First-principles data

optB88-vdW run on AgAuMgY (I4/mmm, No. 139) finished: electronic DOS in a window of about ±0.4 eV centered on the Fermi energy = 0.577 states/eV per atom
optB88-vdW run on CuGa3La (Fmm2, No. 42) finished: electronic DOS in a window of about ±0.4 eV centered on the Fermi energy = 0.331 states/eV per atom
vdW-DF3-opt2 run on Ta2Ti3Ir (R-3m) finished: electronic DOS in a window of about ±0.4 eV centered on the Fermi energy = 0.849 states/eV per atom
rev-vdW-DF2 run on LuNbSe4 (C2/c, No. 15) finished: electronic DOS in a window of about ±0.4 eV centered on the Fermi energy = 0.173 states/eV per atom
rSCAN run on PtSn4 (Ccce, No. 68) finished: electronic DOS in a window of about ±0.4 eV centered on the Fermi energy = 0.318 states/eV per atom
r2SCAN+D3(BJ)-ATM run on SSe3Ta4Ti4 (I4mm, No. 107) finished: electronic DOS in a window of about ±0.4 eV centered on the Fermi energy = 0.536 states/eV per atom, energy of mixing ΔE_mix (reference states: TiTaSe and TiTaS, both in space group P4/nmm) = 2.656 meV per atom
DFT (PBEsol) run on Ir3Ni2PdSc6 (Cmmm, No. 65) finished: electronic DOS in a window of about ±0.4 eV centered on the Fermi energy = 0.550 states/eV per atom, VRH shear modulus G = 56.42 GPa, aggregate Young's modulus Y (VRH) = 150.2 GPa, highest Gamma-point phonon wavenumber of the calculated cell = 325.0 cm^-1, energy of mixing ΔE_mix (reference states: Sc2IrPd and Sc2IrNi, both in space group P4/mmm) = 6.664 meV per atom, polycrystalline Poisson's ratio ν (Hill average) = 0.331
optB88-vdW run on Se4Sn3 (Pbam, No. 55) finished: electronic DOS in a window of about ±0.4 eV centered on the Fermi energy = 0.158 states/eV per atom
r2SCAN+rVV10 run on PtAu (R-3m) finished: electronic DOS in a window of about ±0.4 eV centered on the Fermi energy = 0.615 states/eV per atom
DFT (PBEsol) run on N6Nb2Ta3Ti (R32, No. 155) finished: electronic DOS in a window of about ±0.4 eV centered on the Fermi energy = 0.281 states/eV per atom, VRH shear modulus G = 213.5 GPa, aggregate Young's modulus Y (VRH) = 530.4 GPa, c11 = 636.7 GPa, c12 = 218.6 GPa, c13 = 174.7 GPa
DFT (r2SCAN) run on IrPt10Rh (I4/mmm, No. 139), +1.5% isotropic strain within the (001) plane finished: electronic DOS in a window of about ±0.4 eV centered on the Fermi energy = 1.436 states/eV per atom, energy relative to the unstrained structure = 6.091 meV per atom, mean biaxial stress (tension positive) = 3.961 GPa
r2SCAN+rVV10 run on In2NiRh (P4/mmm, No. 123) finished: electronic DOS in a window of about ±0.4 eV centered on the Fermi energy = 0.543 states/eV per atom